Computed values

constrained RPA (on r²SCAN's bands without spin) predicts that CuZnO2 (space group P-4m2) (bands: r2scan) has a cRPA Hubbard U for the frontier d bands of 2.9 eV, a U/W (cRPA, frontier d bands) of 1.79 and a ratio of the intersite electron-transfer energy cost to the hopping-induced orbital broadening of 1.80. constrained RPA (on r²SCAN's bands without spin) predicts that vanadium tribromide (VBr₃) (space group P1̄) (bands: r2scan) has a cRPA Hubbard U for the frontier d bands of 3.3 eV, an on-site exchange interaction J of the frontier d bands in the constrained random-phase approximation of 0.42 eV, a U/W (cRPA, frontier d bands) of 4.61 and a ratio of the intersite electron-transfer energy cost to the hopping-induced orbital broadening of 2.90. constrained RPA (on r²SCAN's bands without spin) gives VNi₂O₄F (space group I4₁/amd) (bands: r2scan) a cRPA Hubbard U for the frontier d bands of 3.3 eV, an on-site exchange interaction J of the frontier d bands in the constrained random-phase approximation of 0.50 eV, a U/W (cRPA, frontier d bands) of 2.07 and a ratio of the intersite electron-transfer energy cost to the hopping-induced orbital broadening of 2.79. constrained RPA (on PBEsol's bands without spin) gives NiMgO₂ (space group P4/mmm) a cRPA Hubbard U for the frontier d bands of 5.8 eV, an on-site exchange interaction J of the frontier d bands in the constrained random-phase approximation of 0.59 eV, a U/W (cRPA, frontier d bands) of 1.49 and a ratio of the intersite electron-transfer energy cost to the hopping-induced orbital broadening of 2.79. constrained RPA (on r²SCAN's bands without spin) predicts that RuBaO₄ (space group I4₁/a) (bands: r2scan) has a cRPA Hubbard U for the frontier d bands of 3.4 eV, an on-site exchange interaction J of the frontier d bands in the constrained random-phase approximation of 0.22 eV, a U/W (cRPA, frontier d bands) of 5.45 and a ratio of the intersite electron-transfer energy cost to the hopping-induced orbital broadening of 6.82. constrained RPA (on PBEsol's bands without spin) gives TiLiCl₄ (space group I4̄m2) a cRPA Hubbard U for the frontier d bands of 3.1 eV, an on-site exchange interaction J of the frontier d bands in the constrained random-phase approximation of 0.37 eV, a U/W (cRPA, frontier d bands) of 2.40 and a ratio of the intersite electron-transfer energy cost to the hopping-induced orbital broadening of 2.19. constrained RPA (on r²SCAN's bands without spin) gives molybdenum(III) fluoride (MoF₃) (space group Cmmm) (bands: r2scan) a cRPA Hubbard U for the frontier d bands of 6.2 eV, an on-site exchange interaction J of the frontier d bands in the constrained random-phase approximation of 0.41 eV, a U/W (cRPA, frontier d bands) of 3.58 and a ratio of the intersite electron-transfer energy cost to the hopping-induced orbital broadening of 4.52. constrained RPA (on r²SCAN's bands without spin) gives potassium tetrafluorocuprate(II) (K₂CuF₄) (space group Cmce) (bands: r2scan) a cRPA Hubbard U for the frontier d bands of 3.1 eV, a U/W (cRPA, frontier d bands) of 6.19 and a ratio of the intersite electron-transfer energy cost to the hopping-induced orbital broadening of 6.64. constrained RPA (on r²SCAN's bands without spin) predicts that perovskite MoCaO₃ (bands: r2scan) has a cRPA Hubbard U for the frontier d bands of 3.0 eV, an on-site exchange interaction J of the frontier d bands in the constrained random-phase approximation of 0.30 eV, a U/W (cRPA, frontier d bands) of 0.99 and a ratio of the intersite electron-transfer energy cost to the hopping-induced orbital broadening of 0.96. constrained RPA (on r²SCAN's bands without spin) predicts that V₄Se₄S₅I₄ (space group P4/nmm) (bands: r2scan) has a cRPA Hubbard U for the frontier d bands of 1.6 eV, a U/W (cRPA, frontier d bands) of 2.89 and a ratio of the intersite electron-transfer energy cost to the hopping-induced orbital broadening of 2.41.